AMSET in r2SCAN with spin-orbit coupling predicts that InMg13Te7Se7 [R3, No. 146] (temperature: 300, carriers: electrons, doping: 19) has a mobility of electrons at 300 K by AMSET of 24 cm²/(V s), a Seebeck coefficient with 10¹⁹ electrons per cm³ at 300 K by AMSET of -213 μV/K and a peak power factor with electrons at 300 K by AMSET of 2.3 μW/(cm K²).

AMSET in r2SCAN gives Si2O3Cl2 [R-3, No. 148] (temperature: 300, carriers: electrons, doping: 19) a mobility of electrons at 300 K by AMSET of 95 cm²/(V s), a Seebeck coefficient with 10¹⁹ electrons per cm³ at 300 K by AMSET of -209 μV/K and a peak power factor with electrons at 300 K by AMSET of 2.8 μW/(cm K²).